fcc Rh(111) / δ-Ni2Si(010) junction, listed bottom to top, common cell with 11:2 surface unit cells, peak strain 1.7%, successive crystals' close-packed directions rotated 1°
functional: PBEsol
remark: the same calculation in r2SCAN missed its lab check; an idealized interface
W_ad of the Rh/Ni2Si interface with Rh below: 4.44 J/m2

the bcc Mo(110) / 15 atomic planes of N-terminated rock-salt TiN(111) / bcc Mo(110) junction, listed from the bottom up, matched at 10:9:10 surface cells, strained by up to 0.9%, close-packed rows parallel
functional: r2SCAN
remark: this method missed its lab check; an idealized interface
W_ad between the TiN and the upper Mo: 4.58 J/m2

CsCl-type RuAl(110) / C54 TiSi2(001) junction, stack given bottom-up, 8 surface cells matched to 5, strains of up to 1.1%, close-packed rows twisted 24° from one crystal to the next, shortest axis a, longest axis c
functional: PBEsol
remark: the same calculation in r2SCAN missed its lab check; an idealized interface
work of adhesion between RuAl (bottom) and TiSi2 (top): 4.24 J/m2

fcc Au(111) / bcc Mo(110) junction, layers bottom-up, 14:15 surface cells, max. strain 1%, close-packed directions parallel
functional: PBEsol
remark: the same calculation in r2SCAN missed its lab check; an idealized interface
adhesion work of Mo atop Au: 3.44 J/m2

bcc Mo(110) / Zr-terminated CrB-type ZrSi(010) junction, layers bottom-up, 12:6 surface cells, max. strain 1.7%, close-packed directions parallel
functional: r2SCAN
remark: this method missed its lab check; an idealized interface; it has moments that may be an artifact
W_ad of the Mo/ZrSi interface with Mo below: 3.28 J/m2

the fcc Rh(111) / Si-terminated fluorite NiSi2(111) junction, listed from the bottom up, matched at 13:7 surface cells, strained by up to 2%, each crystal's close-packed rows turned from the last one's by 5°
functional: PBEsol
remark: the same calculation in r2SCAN missed its lab check; an idealized interface
W_ad of the Rh/NiSi2 interface with Rh below: 4.02 J/m2

bcc W(110) / 7 atomic planes of N-terminated rock-salt TiN(111) / fcc Cu(111) junction, stacking sequence from the bottom, 10:9:12 surface-cell match, coherency strain at most 2.2%, relative azimuthal rotation of close-packed rows between neighbours 0° then 29°
functional: PBEsol
remark: the same calculation in r2SCAN missed its lab check; an idealized interface
work of adhesion of the interface between the lower W and the TiN layer: 5.78 J/m2
W_ad between the TiN and the upper Cu: 2.41 J/m2

rocksalt-TiN(001)/fcc-Ir(111) interface, listed bottom to top, common cell with 11:16 surface unit cells, peak strain 1.8%, successive crystals' close-packed directions rotated 4°
functional: RPBE
remark: the same calculation in r2SCAN missed its lab check; an idealized interface; a lower structure may exist
work of adhesion per unit area for iridium atop TiN: 1.40 J/m2

coincidence interface of Rh(111) with β-Si3N4(0001), domain-matched at 25:3 surface unit cells, 30° twist, Si3N4 carrying strains of 2% and 2%
functional: PBEsol
remark: the same calculation in r2SCAN missed its lab check; an idealized interface
work of adhesion, W_ad: 2.66 J/m2

Mo2N (fcc metal with ordered N in half of its octahedral holes)(001) / bcc Mo(110) junction, listed bottom to top, common cell with 3:8 surface unit cells, peak strain 2.4%, successive crystals' close-packed directions rotated 8°
functional: PBEsol
remark: the same calculation in r2SCAN missed its lab check; an idealized interface
work of adhesion per unit area for molybdenum atop Mo2N: 3.91 J/m2

fcc Cu(111) / one sheet of graphene / hcp Ru(0001) junction, listed bottom to top, matched 16:16:13 in surface cells, largest strain 1.8%, twist angles 0° then 14° between close-packed rows of neighbouring layers, using the sheet's zigzag rows
functional: vdW-DF-cx
remark: the same calculation in r2SCAN missed its lab check; an idealized interface
work of adhesion (between the lower Cu and the graphene): 0.65 J/m²
work of adhesion (between the graphene and the upper Ru): 1.25 J/m²

coincidence interface of Al3Sc(111) with N-terminated wurtzite AlN(000-1), domain-matched at 4:13 surface unit cells, 13.9° twist, AlN carrying strains of 3.2% and 3.2%
functional: r²SCAN+rVV10
remark: the same calculation in r2SCAN missed its lab check; an idealized interface; a lower structure may exist; depends a little on the partner's thickness
work of adhesion, W_ad: 3.48 J/m2

C54 TiSi2(001) / 3 atomic planes of Ta-terminated rock-salt TaN(111) / bcc Mo(110) junction, bottom layer first, surface-cell ratio 6:14:16, strain ≤ 2.5%, close-packed rows twisted 18° at the lower interface and 0° at the upper, axes ordered a < b < c
functional: PBEsol
remark: the same calculation in r2SCAN missed its lab check; an idealized interface
work of adhesion (between the lower TiSi2 and the TaN): 4.57 J/m²
W_ad between the TaN and the upper Mo: 6.00 J/m2

fcc Cu (bottom) / fcc Rh (top) interface on (110) planes, listed bottom to top, common cell with 9:8 surface unit cells, peak strain 0.1%, successive crystals' close-packed directions rotated 19°
functional: PBEsol
remark: the same calculation in r2SCAN missed its lab check; an idealized interface
adhesion work of Rh atop Cu: 3.45 J/m2

fcc Ir(111) / 4 atomic planes of Mo2N (fcc metal with ordered N in half of its octahedral holes)(001) / fcc Ir(111) junction, films in order from the bottom, supercell of 17/6/17 surface cells, strained ≤ 2.1% to match, close-packed rows of each film at 4° then 4° to those of the film below, no misorientation between the two leads
functional: RPBE
remark: the same calculation in r2SCAN missed its lab check; an idealized interface; a layer is distorted or partly rebuilt; a lower structure may exist
W_ad between the Mo2N and the upper Ir: 3.33 J/m2

the fcc Cu(111) / Zr-terminated CrB-type ZrSi(010) junction, listed from the bottom up, matched at 15:6 surface cells, strained by up to 1.5%, close-packed rows parallel
functional: r2SCAN
remark: this method missed its lab check; an idealized interface; it has moments that may be an artifact
W_ad of the Cu/ZrSi interface with Cu below: 2.49 J/m2